LaTiNbO6 [P-31c]; DFT (r2SCAN); mean Bader basin volume (La): 19.2 Å³; mean Bader basin volume (Ti): 6.8 Å³; mean Bader basin volume (Nb): 8.8 Å³; mean Bader basin volume (O): 14.5 Å³